Formula & Space group & System & Theory & Remark & Result \\
\hline
Sr$_{4}$SbBiO & I4mm & - & DFT-r2SCAN & - & average volume per atom 31 Å3/atom \\
CdSiAsP & I2$_{1}$2$_{1}$2$_{1}$ & - & DFT-r2SCAN & - & ε(0) 13 \\
strontium magnesium zinc germanide SrMgZn$_{2}$Ge$_{2}$ & P-3m1 & under biaxial strain of -0.8% in the (0001) plane & DFT-r2SCAN & - & strain along the (0001) plane normal 0.641 % \\
sodium copper arsenide Na$_{2}$CuAs & Cmcm & - & B1WC & - & average volume per atom 21 Å3/atom \\
KGaGeSeS$_{3}$ & P1 & - & r²SCAN+D3(BJ)-ATM & - & calculated smallest valence-to-conduction band gap at the same k-point 2.846 eV \\
intermetallic TiTaW$_{4}$ & Cmmm & - & LAK & - & average volume per atom 17 Å3/atom \\
intermetallic Ag$_{2}$Cu$_{3}$ & C2/m & - & DFT-r2SCAN & - & calculated bandgap 0.0 eV \\
lanthanum gallium selenide LaGaSe$_{2}$ & P2$_{1}$ & - & DFT-PBEsol & - & frequency of the lowest Γ-point optical mode (negative values denote imaginary frequencies) 20.82 cm⁻¹ \\
calcium lanthanum iron carbide CaLaFe$_{2}$C$_{2}$ & Imma & - & WC & - & density of states within about 0.4 eV of the Fermi energy 0.890 states/eV per atom; alloy formation enthalpy from the P4/nmm parent compounds CaFeC and LaFeC 16.60 meV/atom \\
Y2SiBr2 & R-3m & - & r²SCAN+D3(BJ) & - & density 4.254 g/cm3; average nearest-neighbor distance 2.889 Å; a 4.098 Å; unit cell dimension c 29.45 Å; mean distance d$_{avg}$ of the 6 nearest atoms from the Si site 2.851 Å \\
Cd5MgS4TeSe & Pm & - & DFT-PBEsol & - & harmonic average of the effective mass of holes over crystal directions 0.340 m_e; shear modulus (VRH average) 16.25 GPa; Young's modulus E in the Hill approximation 44.35 GPa; frequency of the highest optical mode at Γ in the computed cell 334.8 cm⁻¹; alloy formation enthalpy from the Pmm2 parent compounds Cd$_{5}$MgS$_{4}$Se$_{2}$ and Cd$_{5}$MgS$_{4}$Te$_{2}$ 0.485 meV/atom; ν$_{VRH}$ 0.364 \\
AgPbSeF & P4/nmm & under biaxial strain of -1% in the (001) plane & N12 & without LO-TO splitting & highest Γ-point phonon frequency 246 cm⁻¹ \\
Al2SSeTe & Cm, monoclinic & - & DFT-r2SCAN & - & average volume per atom 27 Å3/atom \\
K2NiF4-type Rb$_{2}$MgF$_{4}$ & - & uniaxial [100] strain of +3% & MACE-MPA-0 (machine-learned potential) & - & frequency of the lowest Γ-point optical mode (negative values denote imaginary frequencies) 73.73 cm⁻¹ \\
Rb3Sc2AlSb3H3 & R3 & - & HISS+SOC & - & average volume per atom 30 Å3/atom \\
Ta2Mo5 & I4/mmm & - & DFT-HSE06 & - & average volume per atom 16 Å3/atom \\
Cd$_{4}$MgBeS$_{2}$Se$_{4}$ & Cm & - & PET-OMat-S (machine-learned potential) & - & average volume per atom 26 Å3/atom \\
La2AlSi2 & Immm & - & PET-MAD-S 1.6 (machine-learned potential) & - & shear modulus (VRH average) 41.86 GPa; Young's modulus E in the Hill approximation 103.2 GPa; ν$_{VRH}$ 0.232; isotropic aggregate V$_{P}$ 4.831 km s⁻¹; transverse elastic wave velocity in the polycrystal 2.853 km s⁻¹; Θ$_{D}$ (elastic) 329.4 K \\
La3Sb2Te & P-3m1 & - & DFT-r2SCAN & - & E$_{f}$ -1.7 eV per atom \\
alpha-vanadium pentoxide & - & +2.25% [010]/[100] shear strain & MACE-MPA-0 (machine-learned potential) & doubtful: it relaxed to a cell whose proportions differ from the given one's by over 8% & elastic strain energy 0.874 meV/atom; shear stress 0.865 GPa \\
Mg$_{6}$Ga$_{3}$Si$_{2}$Ge & C2 & - & DFT-HSE06 & - & E$_{f}$ -0.1 eV per atom \\
lithium silver tantalum oxide LiAgTa$_{2}$O$_{6}$ & R3 & - & MACE-MPA-0+D3(BJ) (machine-learned potential) & - & E$_{f}$ -2.5 eV per atom \\
intermetallic TaRuAgNi & Pmmm & - & SCAN & - & density of states within about 0.2 eV of the Fermi energy 0.204 states/eV per atom; Fermi-surface average of v$_{F}$ 3.890 10⁵ m/s \\
BaVO$_{2}$H & P4/mmm & - & DFT-HSE06 & - & magnetic moment per atom 0.4 μB/atom \\
NaPS$_{2}$ & C2/c & - & DFT-r2SCAN & - & calculated bandgap 1.5 eV \\
iron aluminum vanadium silicide Fe$_{6}$Al$_{3}$VSi$_{2}$ & Cmmm & - & MACE-MPA-0 (machine-learned potential) & - & average volume per atom 11 Å3/atom \\
tantalum titanium silicide TaTiSi & P-62m & - & mBEEF & - & average volume per atom 15 Å3/atom \\
SrHfSb & I4/mmm & - & DFT-PBEsol & - & average volume per atom 28 Å3/atom \\
CsCl-type potassium hydride & - & +2.4% biaxial strain parallel to (001), zero out-of-plane strain & PET-OMat-S+D3(BJ) (machine-learned potential) & - & frequency of the lowest Γ-point optical mode (negative values denote imaginary frequencies) 400.3 cm⁻¹ \\
Cs$_{3}$SeO$_{4}$H & P-43m & - & DFT-HSE06 & - & frequency of the lowest Γ-point optical mode (negative values denote imaginary frequencies) 30.84 cm⁻¹ \\
HfTiMoCu & P4mm & - & TM & - & density of states within about 0.2 eV of the Fermi energy 0.920 states/eV per atom; Fermi-surface average of v$_{F}$ 3.504 10⁵ m/s \\
intermetallic La$_{3}$AuGa$_{2}$ & P4/mmm & under biaxial strain of -0.75% in the (001) plane & optPBE-vdW & - & average volume per atom 27 Å3/atom \\